r2SCAN with spin–orbit coupling gives GeSiAsP in #156 a spin splitting ΔEVB of 0.00 meV, a linear spin-splitting coefficient for holes of 0.08 eV Å, a conduction band spin-splitting energy of 0.00 meV and a CB spin-splitting coefficient α of 0.08 eV Å.